Computed values

Compound	Space group	Functional	Remark	ΔH$_{mix}$ relative to Ba$_{3}$RuSb$_{2}$O$_{6}$ (P$\bar{3}$m1) and Sr$_{3}$RuSb$_{2}$O$_{6}$ (P$\bar{3}$m1) [meV atom⁻¹]
Ba2SrRuSb2O6	P-3m1	HSE	doubtful: it includes the strain energy of another functional's geometry	-6.121